Simulation summary

| Compound | Space group | Method | Incompressibility [GPa] |
|---|---|---|---|
| Ta5Co | C2/m | PET-OMat-S (machine-learned potential) | 195 |